Fe2Mo3O12 (Pbcn) by r2SCAN+U → average volume per atom 17 Å³ per atom
GeMoO4 (001) surface (C2/m) by DFT-r2SCAN → E_vac − EF 5.2 eV
FeZn2 (130) surface (Cmcm) by DFT-r2SCAN → surface energy σ 1.3 J/m^2
CrFe3B2 (Fmm2) by DFT-r2SCAN → shear modulus G 154 GPa, Young's modulus 379 GPa
Hf2B3 (Cmcm) by DFT (LDA) → bulk modulus 242 GPa
K4SiO4 (P21/c) by r2SCAN+rVV10 → bulk modulus 35 GPa
Sr3Nb2O7 (I4/mmm), neutral V_O, O-rich by DFT-r2SCAN → ΔEf 6.1 eV
CaC2S2O6F6 (R-3) by r2SCAN+rVV10 → calculated density 2.28 g/cc, energy above the convex hull of competing phases 152 meV/atom, E_coh per atom 4.59 eV atom⁻¹
TiV2O4 (201) surface (Cmmm), on: cation by r2SCAN+U → E_ads(H2O) on a metal or metalloid ion -0.84 eV, E_ads(NH3) on a metal or metalloid ion -0.99 eV, ΔΔE_ads(H2O − NH3) at a metal/metalloid ion site 0.15 eV
Ti6C5 (C2/m), dilute W dopant by DFT-r2SCAN → solution enthalpy ΔH_sol of tungsten -0.05 eV, dissolution energy of tungsten at saturation -0.05 eV, change in crystal volume on incorporating a single tungsten impurity -0.5 Å³
Ta2WGa2 (P4/mbm) by DFT-r2SCAN → calculated density 14.32 g/cc, E_coh per atom 6.13 eV atom⁻¹, D(EF) 0.272 per eV per atom
Cr3BO6 (Pnma) by DFT-HSE06 → computed Eg 4.2 eV
CsAu3Ga2 (Pnma), (100) surface by DFT-r2SCAN → E_vac − EF 2.8 eV
Hf4Fe4Ge7 (I4/mmm) by DFT-r2SCAN → minimum swap energy ΔE_swap over pairs of unlike atoms 2.63 eV
SmIr3P (001) surface (I4mm) by DFT-r2SCAN → surface energy σ 2.1 J/m^2
CaAl2As2O7 (R32), (11-20) surface by DFT-r2SCAN → surface energy σ 0.8 J/m^2